According to HSE06 on r2SCAN geometries, a Ga atom (bonded to 4 O at 1.79 to 1.86 Å) in amorphous InGaZnO₄ quenched at 270 K/ps (quenched structure 1, no defects) (remark: such values missed their lab check; a learned potential made the glass) has a ⁷¹Ga quadrupolar coupling constant C_Q of 18.8 MHz.